DFT results

Q: What does r2SCAN meta-GGA give for ordered Ge0.5Si0.5O2 in No. 65?
A: The D_calc is 5.35 g cm⁻³, the energy above the convex hull of competing phases is 95 meV atom⁻¹ and the cohesive energy is 5.64 eV atom⁻¹.

Task: estimate the r2SCAN meta-GGA result for Hf3MgB8 in No. 191.
Answer: D_calc 9.11 g cm⁻³, energy above the convex hull of competing phases 21 meV atom⁻¹, cohesive energy 6.70 eV atom⁻¹ and density of states at the Fermi level 0.12 per eV per atom

Task: estimate the r2SCAN meta-GGA result for Ta2HfMg3Nd2La2Ba2O18 in No. 2.
Answer: D_calc 7.41 g cm⁻³ and energy above the convex hull of competing phases 13 meV atom⁻¹

Task: estimate the r2SCAN meta-GGA result for YLuO2S in No. 156.
Answer: D_calc 6.85 g cm⁻³, energy above the convex hull of competing phases 4 meV atom⁻¹ and cohesive energy 6.90 eV atom⁻¹

Task: estimate the r2SCAN meta-GGA result for Cu2Ni2CaSi in No. 65.
Answer: D_calc 6.12 g cm⁻³, energy above the convex hull of competing phases 44 meV atom⁻¹, cohesive energy 4.30 eV atom⁻¹ and density of states at the Fermi level 0.52 per eV per atom

Task: estimate the r2SCAN meta-GGA result for Sn3Pd4Ca2 in No. 64.
Answer: D_calc 7.67 g cm⁻³, energy above the convex hull of competing phases 12 meV atom⁻¹, cohesive energy 4.11 eV atom⁻¹ and density of states at the Fermi level 0.39 per eV per atom

Task: estimate the r2SCAN meta-GGA result for SnZrO4 in No. 13.
Answer: D_calc 6.21 g cm⁻³, energy above the convex hull of competing phases 40 meV atom⁻¹ and cohesive energy 6.15 eV atom⁻¹

Task: estimate the r2SCAN meta-GGA result for YMo2Al4B in I4/mmm.
Answer: D_calc 5.04 g cm⁻³, cohesive energy 4.54 eV atom⁻¹ and density of states at the Fermi level 0.598 per eV per atom

Experimentally, Hf (Im-3m) has a density of 12.61 g/cm³ (bcc, 2273 K). Experimentally, Hf (P63/mmc) has a cohesive energy of 6.35 eV per atom (sublimation energy).
Task: estimate the r2SCAN meta-GGA result for β-Hf.
Answer: D_calc 13.38 g cm⁻³, cohesive energy 6.15 eV atom⁻¹ and density of states at the Fermi level 1.787 per eV per atom

Task: estimate the r²SCAN+rVV10 result for beta-GeBr4.
Answer: D_calc 3.90 g cm⁻³, energy above the convex hull of competing phases -163 meV atom⁻¹ and cohesive energy 2.67 eV atom⁻¹

Experimentally, OsSi2 (Cmce) has a density of 9.66 g/cm³ (orthorhombic, X-ray density, X-ray diffraction).
Task: estimate the r2SCAN meta-GGA result for OsSi2 in No. 64.
Answer: D_calc 9.66 g cm⁻³, energy above the convex hull of competing phases -105 meV atom⁻¹ and cohesive energy 6.27 eV atom⁻¹

Task: estimate the r2SCAN meta-GGA result for GaCs2O2 in No. 72.
Answer: D_calc 2.44 g cm⁻³, energy above the convex hull of competing phases 127 meV atom⁻¹, cohesive energy 3.46 eV atom⁻¹ and density of states at the Fermi level 0.27 per eV per atom

Q: What does r2SCAN meta-GGA give for ScO2 in No. 71?
A: The D_calc is 3.20 g cm⁻³ and the cohesive energy is 6.26 eV atom⁻¹.

Q: What does r²SCAN+rVV10 give for AlInTe2IBr in No. 156?
A: The D_calc is 4.66 g cm⁻³, the energy above the convex hull of competing phases is 28 meV atom⁻¹ and the cohesive energy is 3.06 eV atom⁻¹.

Q: What does r2SCAN meta-GGA give for Pt6AsS11 in No. 10?
A: The D_calc is 7.73 g cm⁻³, the energy above the convex hull of competing phases is 29 meV atom⁻¹, the cohesive energy is 4.29 eV atom⁻¹ and the density of states at the Fermi level is 0.03 per eV per atom.

Task: estimate the r2SCAN meta-GGA result for HfBeB in P-6m2.
Answer: D_calc 9.76 g cm⁻³, energy above the convex hull of competing phases 8 meV atom⁻¹, cohesive energy 6.11 eV atom⁻¹ and density of states at the Fermi level 0.30 per eV per atom

As measured, NiF2 (P42/mnm) has a density of 4.7 g/cm³ (298 K) and a cohesive energy of 4.26 eV per atom (heats of formation).
Q: What does r2SCAN meta-GGA give for PdF2-type NiF2 in Pa-3?
A: The D_calc is 5.33 g cm⁻³, the energy above the convex hull of competing phases is 42 meV atom⁻¹ and the cohesive energy is 4.35 eV atom⁻¹.

Q: What does r²SCAN+U give for W7O18(PO4)2 in P321?
A: The D_calc is 5.53 g cm⁻³ and the energy above the convex hull of competing phases is 54 meV atom⁻¹.

Task: estimate the r2SCAN meta-GGA result for YAl3Ge3 in R-3.
Answer: D_calc 4.20 g cm⁻³, energy above the convex hull of competing phases -5 meV atom⁻¹, cohesive energy 4.14 eV atom⁻¹ and density of states at the Fermi level 0.11 per eV per atom

Q: What does r²SCAN+rVV10 give for ZnAuPS4 in I-4?
A: The D_calc is 4.72 g cm⁻³ and the cohesive energy is 3.40 eV atom⁻¹.

Task: estimate the r²SCAN+rVV10 result for MgCN2 in No. 166.
Answer: D_calc 2.50 g cm⁻³, energy above the convex hull of competing phases -325 meV atom⁻¹ and cohesive energy 5.57 eV atom⁻¹

Q: What does r²SCAN+rVV10 give for AgSbTe in No. 15?
A: The D_calc is 7.02 g cm⁻³ and the cohesive energy is 2.85 eV atom⁻¹.

Q: What does r2SCAN meta-GGA give for Ir2Bi2O7 in No. 4?
A: The D_calc is 10.91 g cm⁻³, the energy above the convex hull of competing phases is 120 meV atom⁻¹, the cohesive energy is 4.51 eV atom⁻¹ and the density of states at the Fermi level is 0.25 per eV per atom.

Q: What does r2SCAN meta-GGA give for TiKSiO4F in No. 33?
A: The D_calc is 2.95 g cm⁻³, the energy above the convex hull of competing phases is 30 meV atom⁻¹ and the cohesive energy is 5.92 eV atom⁻¹.

Q: What does r2SCAN meta-GGA give for RuVB4 in No. 59?
A: The D_calc is 6.20 g cm⁻³, the energy above the convex hull of competing phases is 132 meV atom⁻¹, the cohesive energy is 6.37 eV atom⁻¹ and the density of states at the Fermi level is 0.31 per eV per atom.

Task: estimate the r²SCAN+rVV10 result for ordered Cd0.5Zn0.5I2 in No. 110.
Answer: D_calc 4.91 g cm⁻³, energy above the convex hull of competing phases 19 meV atom⁻¹ and cohesive energy 2.14 eV atom⁻¹

Task: estimate the r²SCAN+rVV10 result for Bi2TlSbTe2I6 in No. 5.
Answer: D_calc 5.89 g cm⁻³, energy above the convex hull of competing phases 54 meV atom⁻¹ and cohesive energy 2.41 eV atom⁻¹

Task: estimate the r2SCAN meta-GGA result for Nd3Al5O12 in Ia-3d.
Answer: D_calc 5.48 g cm⁻³ and energy above the convex hull of competing phases 33 meV atom⁻¹

Task: estimate the r2SCAN meta-GGA result for Zn2Al2SbAsTe2 in P21.
Answer: D_calc 4.85 g cm⁻³, energy above the convex hull of competing phases 29 meV atom⁻¹ and cohesive energy 2.99 eV atom⁻¹

Q: What does r2SCAN meta-GGA give for Pt2MgY in No. 123?
A: The D_calc is 11.30 g cm⁻³, the energy above the convex hull of competing phases is 62 meV atom⁻¹, the cohesive energy is 5.37 eV atom⁻¹ and the density of states at the Fermi level is 0.32 per eV per atom.

Task: estimate the r2SCAN meta-GGA result for AuPt2CaB in No. 107.
Answer: D_calc 13.04 g cm⁻³, energy above the convex hull of competing phases 27 meV atom⁻¹, cohesive energy 5.31 eV atom⁻¹ and density of states at the Fermi level 0.13 per eV per atom

Q: What does r2SCAN meta-GGA give for Mo4O7F in No. 1?
A: The D_calc is 6.34 g cm⁻³, the energy above the convex hull of competing phases is 19 meV atom⁻¹, the cohesive energy is 5.72 eV atom⁻¹ and the density of states at the Fermi level is 0.20 per eV per atom.